crystal; space group; system; theory; remark; work function Φ [eV]
K2IrO4; C2/m, #12; (001)-oriented surface, film thickness 17.4 Å; r2SCAN+D3(BJ); -; 3.16
LaCoAl; P21/c, #14; (010)-oriented surface, film thickness 8.8 Å; HSE12; -; 3.18
Y2GaSi2; Immm, #71; (100)-oriented surface, film thickness 8.0 Å; DFT (PBEsol); -; 3.65
Au6Ag5Sn; C2/m, #12; (010)-oriented surface, film thickness 13.1 Å; hybrid DFT (HSE06); -; 4.41
La3Ni3Ge2; -; slab cut parallel to the (001) plane, around 8 Å in thickness, indices relative to the ordered structure's axes; DFT (r2SCAN); -; 3.07
TiNb3CN3; R3m, #160; (11-20)-oriented surface, film thickness 4.6 Å; DFT (PBEsol); -; 3.90
Nb2V3Al; P63/mmc, #194; (10-10)-oriented surface, film thickness 12.7 Å; DFT (PBEsol); -; 4.15
Ti2Cr2C3; C2/m, #12; (110)-oriented surface, film thickness 11.3 Å; HSE12s; -; 2.84
RuPt5Pd4; P4/mmm, #123; (110)-oriented surface, film thickness 7.7 Å; DFT (PBEsol); -; 5.43
NiAl2; C2/m, #12; (100)-oriented surface, film thickness 6.4 Å; DFT (r2SCAN); -; 4.58
Ba2Y2Bi2S; I4/mmm, #139; (100)-oriented surface, film thickness 10.3 Å; DFT (r2SCAN); -; 2.59
CaPtZn3; Cmcm; (110) surface, 20.5 Å film; SOGGA; -; 3.96
Ba2PdSn6; P-3m1, #164; (10-10)-oriented surface, film thickness 11.9 Å; HSE12s; doubtful; 2.96
MgYPdAu; F-43m, #216; (110)-oriented surface, film thickness 11.9 Å; DFT (PBEsol); -; 3.44
TaMo4S10; Cm; sheet, 1 layer; HSE06+D3(BJ); -; 6.09
RuIr4; I4/m, #87; (110)-oriented surface, film thickness 4.3 Å; hybrid DFT (HSE06); -; 5.00
UAsTe; P4/nmm; (100) surface, 6.1 Å film; DFT (PBEsol); -; 3.82
RuFeAl2; Fm-3m, #225; (110)-oriented surface, film thickness 6.2 Å; DFT (PBEsol); -; 4.81
V3Ru; Cmcm, #63; (001)-oriented surface, film thickness 10.4 Å; r2SCAN+SOC; -; 4.67
Hf2RuZn; P4/mmm, #123; (110)-oriented surface, film thickness 6.8 Å; hybrid DFT (HSE06); -; 4.29
PtBiS; P213; (001) surface, 12.6 Å film; DFT (LDA); -; 4.77
RhCoP; P4/nmm, #129; (101)-oriented surface, film thickness 9.0 Å; DFT (r2SCAN); -; 4.42
PdAgF4; -; (100) film, about 11 Å thick ({110} on the underlying tetragonal axes), with Br for the outermost F; hybrid DFT (HSE06); -; 5.84
Ca3Mg2Zn2; -; slab cut parallel to the (100) plane, ~11 Å thick, indexed on the ordered crystal's axes, outermost Mg replaced by In; DFT (LDA); -; 3.65
Ti5Ge; Cmmm, #65; (100)-oriented surface, film thickness 7.8 Å; DFT (r2SCAN); -; 3.88
Ir3Rh; -; slab cut parallel to the (111) plane, approximately 9 Å thick, with Fe on the outermost Rh sites; DFT (r2SCAN); doubtful; 5.38
RhAg8; I4/mmm, #139; (001)-oriented surface, film thickness 6.1 Å; DFT (PBEsol); doubtful; 4.57
V8Mo3; C2/m, #12; (110)-oriented surface, film thickness 7.9 Å; DFT (PBEsol); -; 4.11
MgRuNiAl; F-43m, #216; (110)-oriented surface, film thickness 12.6 Å; DFT (PBEsol); -; 4.38
Hf3RhCo2; P4/mmm, #123; (101)-oriented surface, film thickness 11.9 Å; hybrid DFT (HSE06); -; 3.80
NbW4Mo; C2/m, #12; (100)-oriented surface, film thickness 7.8 Å; DFT (r2SCAN); -; 4.38
Zr2MoAu; P4/mmm; (110) surface, 4.8 Å film; HSE03+SOC; -; 3.97